Computed values

aqueous conversion of [VO2(C4H6O6)(H2O)3]⁺ (octahedral, singlet, ligand bound by 1 carboxyl O, protonated at alcohol O ×2 and carboxyl O ×2) to [VO(C4H5O6)(OH)(H2O)2]⁺ (octahedral, singlet, ligand bound by 1 alcohol O and 1 carboxyl O, protonated at alcohol O and carboxyl O ×2), balanced by liquid water; ligand, in any protonation state: L-tartrate / ωB97M-V/SMD//B3LYP-D4 with 12 explicit outer waters and a learned potential's vibrations (remark: not checked against measurements; unsure by about 10 kJ/mol) / ΔG° at 25 °C: 16.0 kJ/mol
aqueous conversion of [Co(NH2OH)(H2O)5]²⁺ (octahedral, quartet, ligand bound by 1 O on N, protonated at amine N) to [Co(NH2OH)(H2O)5]²⁺ (octahedral, quartet, ligand bound by 1 amine N, protonated at O on N), ligand, in any protonation state: hydroxylamine / r²SCAN-D4/SMD//B3LYP-D4 with no outer waters (remark: not checked against measurements) / ΔG° at 25 °C: 0.8 kJ/mol
aqueous conversion of [Ta(C3H2O4)(OH)3(H2O)] (distorted octahedral, singlet, ligand bound by 2 carboxyl O) to [Ta(C3H3O4)(OH)4(H2O)] (octahedral, singlet, ligand bound by 1 carboxyl O, protonated at carboxyl O), balanced by liquid water; ligand, in any protonation state: malonate / PBE0-D3(BJ)/SMD//B3LYP-D4 with no outer waters (remark: not checked against measurements) / ΔG° at 25 °C: 11.4 kJ/mol
aqueous conversion of [Fe(C5H9NO2)(OH)(H2O)4]²⁺ (octahedral, sextet, ligand bound by 1 carboxyl O, protonated at amine N) to [Fe(C5H9NO2)(OH)(H2O)3]²⁺ (octahedral, sextet, ligand bound by 2 carboxyl O, protonated at amine N), balanced by liquid water; ligand, in any protonation state: L-prolinate / LC-ωPBE-D3(BJ)/SMD//B3LYP-D4 with no outer waters (remark: not checked against measurements) / ΔG° at 25 °C: 10.6 kJ/mol
the aqueous conversion of C2H5O7P2³⁻ (singlet, closed by a hydrogen bond from an acidic OH to another of its oxygens, protonated at alcohol O and phosphoryl O) to C2H5O7P2³⁻ (singlet, protonated at alcohol O and phosphoryl O), ligand, in any protonation state: 1-hydroxyethane-1,1-diphosphonate / PBE0-D3(BJ)/SMD//B3LYP-D4 with no outer waters (remark: not checked against measurements) / ΔG° at 25 °C: 23.2 kJ/mol
aqueous conversion of [Y(C2H4NO2)(H2O)6]²⁺ (dodecahedral, singlet, ligand bound by 1 amine N and 1 carboxyl O) to [Y(C2H4NO2)(H2O)7]²⁺ (capped square antiprismatic, singlet, ligand bound by 1 amine N and 1 carboxyl O), balanced by liquid water; ligand, in any protonation state: glycinate / PBE0-D3(BJ)/SMD//B3LYP-D4 with no outer waters (remark: not checked against measurements) / ΔG° at 25 °C: 22.5 kJ/mol
aqueous conversion of [Bi(C2H3N3)(H2O)7]³⁺ (square antiprismatic, singlet, ligand bound by 1 ring N, protonated at ring N) to [Bi(C2H3N3)(H2O)8]³⁺ (capped square antiprismatic, singlet, ligand bound by 1 ring N, protonated at ring N), balanced by liquid water; ligand, in any protonation state: 1,2,4-triazole / LC-ωPBE-D3(BJ)/SMD//B3LYP-D4 with no outer waters (remark: not checked against measurements) / ΔG° at 25 °C: 20.4 kJ/mol
aqueous conversion of [Fe(C6H5O2)(H2O)4]²⁺ (octahedral, sextet, ligand bound by 1 phenolic O and 1 phenolic OH, protonated at coordinated phenolic O) to [Fe(C6H5O2)(H2O)5]²⁺ (octahedral, sextet, ligand bound by 1 phenolic O, protonated at phenolic O), balanced by liquid water; ligand, in any protonation state: catecholate / LC-ωPBE-D3(BJ)/SMD//B3LYP-D4 with no outer waters (remark: not checked against measurements; a ligand is largely a radical, so the oxidation state is only formal) / ΔG° at 25 °C: 18.0 kJ/mol